Simulation summary

Crystal	Symmetry	Method	Result
Rh5Ge7	I4mm	r²SCAN	bare Drude plasma energy 2.71 eV; smallest principal Drude plasma energy ħω_p 2.61 eV; lowest plasmon energy 19.55 eV; solar absorptivity of the opaque material 46 %; T_vis of a 10 nm film 20 %; width of the hyperbolic frequency range 0.00 eV
tetragonal Ga3PdBa2Ge4	P-4m2, no. 115	r²SCAN	bare Drude plasma energy 3.90 eV; smallest principal Drude plasma energy ħω_p 1.25 eV; lowest plasmon energy 12.35 eV; −ε_1/ε_2 at 633 nm 0.20; solar absorptivity of the opaque material 40 %; T_vis of a 10 nm film 27 %
Fe5Co3	Immm	r²SCAN	bare Drude plasma energy 6.36 eV; smallest principal Drude plasma energy ħω_p 6.08 eV; lowest plasmon energy 6.92 eV; −ε_1/ε_2 at 633 nm 0.08; solar absorptivity of the opaque material 38 %; T_vis of a 10 nm film 25 %
tetragonal PdIrBa2Ge	P4/nmm, no. 129	r²SCAN	bare Drude plasma energy 2.17 eV; smallest principal Drude plasma energy ħω_p 1.36 eV; lowest plasmon energy 9.87 eV; solar absorptivity of the opaque material 57 %; T_vis of a 10 nm film 37 %; width of the hyperbolic frequency range 0.00 eV
tetragonal RhBaPF	P4/nmm, no. 129	r²SCAN	bare Drude plasma energy 3.28 eV; smallest principal Drude plasma energy ħω_p 0.10 eV; lowest plasmon energy 12.50 eV; solar absorptivity of the opaque material 64 %; T_vis of a 10 nm film 45 %; width of the hyperbolic frequency range 0.47 eV
orthorhombic IrRhCrV	Pmmm, no. 47	r²SCAN	bare Drude plasma energy 4.15 eV; smallest principal Drude plasma energy ħω_p 3.88 eV; lowest plasmon energy 12.21 eV; −ε_1/ε_2 at 633 nm 0.09; solar absorptivity of the opaque material 32 %; T_vis of a 10 nm film 10 %
cubic AuPdSc2	Fm-3m, no. 225	r²SCAN	bare Drude plasma energy 6.21 eV; lowest plasmon energy 11.72 eV; −ε_1/ε_2 at 633 nm 0.87; solar absorptivity of the opaque material 38 %; T_vis of a 10 nm film 65 %; average imaginary part of the interband relative permittivity (800–2500 nm) 7.6
trigonal Zn2Ni4Ti3	P-3m1, no. 164	r²SCAN	bare Drude plasma energy 2.62 eV; smallest principal Drude plasma energy ħω_p 2.44 eV; lowest plasmon energy 14.62 eV; solar absorptivity of the opaque material 42 %; T_vis of a 10 nm film 19 %; width of the hyperbolic frequency range 0.00 eV
tetragonal AlMnNi2	I4/mmm, no. 139	r²SCAN	bare Drude plasma energy 6.81 eV; smallest principal Drude plasma energy ħω_p 6.29 eV; lowest plasmon energy 16.37 eV; solar absorptivity of the opaque material 40 %; T_vis of a 10 nm film 34 %; width of the hyperbolic frequency range 0.00 eV
orthorhombic GaIrMg	I2_12_12_1, no. 24	r²SCAN	bare Drude plasma energy 3.90 eV; smallest principal Drude plasma energy ħω_p 2.98 eV; lowest plasmon energy 17.55 eV; −ε_1/ε_2 at 633 nm 0.38; solar absorptivity of the opaque material 40 %; T_vis of a 10 nm film 36 %
La2GaSn8	P4/mmm	r²SCAN	bare Drude plasma energy 4.71 eV; smallest principal Drude plasma energy ħω_p 3.71 eV; lowest plasmon energy 13.37 eV; −ε_1/ε_2 at 633 nm 0.61; solar absorptivity of the opaque material 25 %; T_vis of a 10 nm film 16 %
LaIr2SnP	P4/nmm	r²SCAN	bare Drude plasma energy 3.62 eV; smallest principal Drude plasma energy ħω_p 2.47 eV; lowest plasmon energy 16.46 eV; solar absorptivity of the opaque material 50 %; T_vis of a 10 nm film 34 %; width of the hyperbolic frequency range 0.00 eV
IrPt4	I4/m	r²SCAN	bare Drude plasma energy 5.77 eV; −ε_1/ε_2 at 633 nm 1.1; solar absorptivity of the opaque material 19 %; T_vis of a 10 nm film 14 %; width of the hyperbolic frequency range 0.00 eV; average imaginary part of the interband relative permittivity (800–2500 nm) 104
orthorhombic AlSc3Ge2	Immm, no. 71	r²SCAN	bare Drude plasma energy 3.17 eV; smallest principal Drude plasma energy ħω_p 2.11 eV; lowest plasmon energy 15.74 eV; solar absorptivity of the opaque material 52 %; T_vis of a 10 nm film 33 %; width of the hyperbolic frequency range 0.00 eV
cubic IrRhFeSc	F-43m, no. 216	r²SCAN	bare Drude plasma energy 3.76 eV; lowest plasmon energy 13.04 eV; −ε_1/ε_2 at 633 nm 0.03; solar absorptivity of the opaque material 41 %; T_vis of a 10 nm film 20 %; average imaginary part of the interband relative permittivity (800–2500 nm) 40
hexagonal MnHfB4	P6/mmm, no. 191	r²SCAN	bare Drude plasma energy 2.95 eV; smallest principal Drude plasma energy ħω_p 2.23 eV; lowest plasmon energy 23.29 eV; solar absorptivity of the opaque material 46 %; T_vis of a 10 nm film 23 %; width of the hyperbolic frequency range 0.00 eV
Zr8Ni3Au	C222	r²SCAN	bare Drude plasma energy 2.53 eV; smallest principal Drude plasma energy ħω_p 2.31 eV; lowest plasmon energy 15.62 eV; −ε_1/ε_2 at 633 nm 0.44; solar absorptivity of the opaque material 34 %; T_vis of a 10 nm film 23 %
orthorhombic CuY2B2	Cmmm, no. 65	r²SCAN	bare Drude plasma energy 5.04 eV; smallest principal Drude plasma energy ħω_p 4.05 eV; lowest plasmon energy 15.11 eV; solar absorptivity of the opaque material 46 %; T_vis of a 10 nm film 44 %; width of the hyperbolic frequency range 0.00 eV
tetragonal AuPdIrLa2	P4/nmm, no. 129	r²SCAN	bare Drude plasma energy 3.83 eV; smallest principal Drude plasma energy ħω_p 2.64 eV; lowest plasmon energy 10.98 eV; solar absorptivity of the opaque material 47 %; T_vis of a 10 nm film 23 %; width of the hyperbolic frequency range 0.00 eV
TaVRu	I4mm	r²SCAN	bare Drude plasma energy 4.21 eV; smallest principal Drude plasma energy ħω_p 3.35 eV; lowest plasmon energy 10.58 eV; solar absorptivity of the opaque material 38 %; T_vis of a 10 nm film 12 %; width of the hyperbolic frequency range 0.00 eV
monoclinic Ga2Ag4La3	C2/m, no. 12	r²SCAN	bare Drude plasma energy 3.46 eV; smallest principal Drude plasma energy ħω_p 2.88 eV; lowest plasmon energy 11.67 eV; −ε_1/ε_2 at 633 nm 0.58; solar absorptivity of the opaque material 38 %; T_vis of a 10 nm film 36 %
tetragonal Zn2Ag2Sr	P4/nmm, no. 129	r²SCAN	bare Drude plasma energy 5.61 eV; smallest principal Drude plasma energy ħω_p 4.67 eV; lowest plasmon energy 8.78 eV; −ε_1/ε_2 at 633 nm 1.5; solar absorptivity of the opaque material 21 %; T_vis of a 10 nm film 34 %
tetragonal Ga2Zn2Ba	P4/nmm, no. 129	r²SCAN	bare Drude plasma energy 5.38 eV; smallest principal Drude plasma energy ħω_p 4.64 eV; lowest plasmon energy 11.21 eV; −ε_1/ε_2 at 633 nm 0.08; solar absorptivity of the opaque material 39 %; T_vis of a 10 nm film 27 %
tetragonal GaZnZr6	P4/mmm, no. 123	r²SCAN	bare Drude plasma energy 3.78 eV; lowest plasmon energy 10.50 eV; −ε_1/ε_2 at 633 nm 0.19; solar absorptivity of the opaque material 37 %; T_vis of a 10 nm film 22 %; width of the hyperbolic frequency range 0.00 eV
tetragonal SnRu2Sc	P4/mmm, no. 123	r²SCAN	bare Drude plasma energy 4.71 eV; smallest principal Drude plasma energy ħω_p 4.53 eV; lowest plasmon energy 14.76 eV; solar absorptivity of the opaque material 51 %; T_vis of a 10 nm film 24 %; width of the hyperbolic frequency range 0.00 eV
orthorhombic Pt2Rh2La3Ge4	Immm, no. 71	r²SCAN	bare Drude plasma energy 2.81 eV; smallest principal Drude plasma energy ħω_p 2.38 eV; lowest plasmon energy 13.11 eV; solar absorptivity of the opaque material 50 %; T_vis of a 10 nm film 36 %; width of the hyperbolic frequency range 0.00 eV
L21 AlCuAu2	-	r²SCAN	bare Drude plasma energy 9.13 eV; −ε_1/ε_2 at 633 nm 1.6; solar absorptivity of the opaque material 22 %; T_vis of a 10 nm film 39 %; average imaginary part of the interband relative permittivity (800–2500 nm) 9.2
SrCaAuSi3	Fmmm	r²SCAN	bare Drude plasma energy 1.94 eV; smallest principal Drude plasma energy ħω_p 1.53 eV; lowest plasmon energy 13.19 eV; solar absorptivity of the opaque material 58 %; T_vis of a 10 nm film 25 %; width of the hyperbolic frequency range 0.00 eV
tetragonal TaSe4	P4/mcc, no. 124	r²SCAN	bare Drude plasma energy 2.87 eV; smallest principal Drude plasma energy ħω_p 2.25 eV; lowest plasmon energy 1.25 eV; transparency window width above the plasmon energy 0.00 eV; solar absorptivity of the opaque material 60 %; T_vis of a 10 nm film 36 %
ScCuGe	Pnma	r²SCAN	bare Drude plasma energy 1.71 eV; smallest principal Drude plasma energy ħω_p 1.19 eV; lowest plasmon energy 16.15 eV; solar absorptivity of the opaque material 48 %; T_vis of a 10 nm film 23 %; width of the hyperbolic frequency range 0.00 eV
cubic Ga4Ni	Im-3m, no. 229	r²SCAN	bare Drude plasma energy 8.47 eV; lowest plasmon energy 14.41 eV; −ε_1/ε_2 at 633 nm 0.73; solar absorptivity of the opaque material 21 %; T_vis of a 10 nm film 25 %; average imaginary part of the interband relative permittivity (800–2500 nm) 28
rhombohedral Al2Au2Mg2Ca	R-3m, no. 166	r²SCAN	bare Drude plasma energy 5.88 eV; smallest principal Drude plasma energy ħω_p 5.17 eV; lowest plasmon energy 12.32 eV; −ε_1/ε_2 at 633 nm 0.89; solar absorptivity of the opaque material 34 %; T_vis of a 10 nm film 49 %